r2SCAN meta-GGA predicts that 10H-ZnS (P63mc) (+2.25% shear strain between [11-20] and [1-100]) has a mean distance to the nearest neighbour of 2.329 Å, a shortest distance from S to its first shell of neighbours of 2.327 Å and a longest distance from S to its first shell of neighbours of 2.338 Å.